First-principles data

vacant O site with NH introduced, near the interface of amorphous SiO2 on amorphous InGaZnO4, 0.8 Å into the a-InGaZnO4 from interface 1; HISS (remark: one site in one model; a metastable level in HSE06; the same calculation in HSE06 missed its lab check); thermodynamic transition level ε(+1/0) relative to the valence band maximum of amorphous InGaZnO4: 1.62 eV